{"compound": "TiZrPTe2", "system": "neutral vacancy on the Ti sublattice (V_Ti) in a sheet, 35-atom simulation cell, with respect to the elemental phases", "method": "PBEsol", "defect formation energy [eV]": 4.04}
{"compound": "MnPd2Li", "space_group": "Fm-3m", "system": "Sn-for-Li substitution (Sn_Li), 1/8 substitution", "method": "r2SCAN", "remark": "doubtful", "total magnetization of the cell [μ_B]": 36.86}
{"compound": "Ni2GeSi", "space_group": "P21/m", "method": "PBE", "a-axis lattice constant [Å]": 5.292, "cell length b [Å]": 3.407, "unit-cell parameter c [Å]": 5.764, "volumetric mass density [g/cm^3]": 6.971, "mean distance to the closest neighbouring atom [Å]": 2.317, "conventional unit cell angle β [°]": 90.02}
{"compound": "PbSnO2", "system": "sheet", "method": "r2SCAN", "remark": "doubtful", "ionization potential (IP) [eV]": 4.32}
{"compound": "Tl3Pb", "space_group": "P63/mmc", "method": "PET-OMAD-S (machine-learned potential)", "volume [Å³ per atom]": 28.9}
{"compound": "Zn3SeTe2", "space_group": "P3m1", "system": "(11-20) surface, 8.4 Å film", "method": "PET-MAD-S 1.6 (machine-learned potential)", "surface energy γ [J m⁻²]": 0.34}
{"compound": "L12 Pt3Zn", "space_group": "Pm-3m", "system": "(111) surface, 4.5 Å film", "method": "optB88-vdW", "remark": "doubtful: it includes the strain energy of another functional's geometry", "surface energy γ [J m⁻²]": 1.76}
{"compound": "rucklidgeite (PbBi2Te4)", "space_group": "R-3m", "system": "sheet, 2 layers", "method": "LAK", "direction-averaged hole mass m_h (harmonic mean) [m0]": 0.348}
{"compound": "TaNbC2", "space_group": "R-3m", "method": "PBE", "a-axis lattice constant [Å]": 3.169, "unit-cell parameter c [Å]": 15.53}
{"compound": "lithium aluminum oxide", "space_group": "P41212", "system": "(001) surface, film thickness 4.7 Å", "method": "PBE", "CBM depth below vacuum [eV]": 2.56}
{"compound": "tungsten disilicide", "space_group": "Immm", "system": "neutral vacancy on the W sublattice (V_W), -0.5% biaxial (100) strain, 27-atom supercell, Si-rich conditions", "method": "PBEsol", "defect formation energy [eV]": 2.04}
{"compound": "tetragonal Cs2AgF4", "system": "(001) surface, film thickness 14.8 Å", "method": "PBE", "WF [eV]": 4.18}
{"compound": "CdPb3O4", "space_group": "P4mm", "system": "sheet, 2 layers thick", "method": "PBE0@PBE", "remark": "doubtful", "CBM depth below vacuum [eV]": 2.12}
{"compound": "boron nitride", "space_group": "Fmm2", "system": "sheet, 4 layers thick", "method": "rev-vdW-DF2", "energy of cleavage [J m⁻²]": 0.37}
{"compound": "silver", "space_group": "R-3m", "system": "(11-20) surface, film thickness 5.7 Å", "method": "PBEsol", "WF [eV]": 4.25, "experiment": "Ag (Fm-3m): work function 4.7 eV (clean surface)"}
{"compound": "zinc tin nitride", "space_group": "P3m1", "system": "(11-20) surface, film thickness 6.8 Å", "method": "PBEsol", "ionization potential (IP) [eV]": 5.28}